ordered Sn<sub>0.5</sub>Ge<sub>0.5</sub> in Fmmm by DFT (PBE) => near-Fermi-level density of states (DOS, window half-width ≈ 0.2 eV) 0.401 states/eV per atom, average v<sub>F</sub> 8.822 10⁵ m/s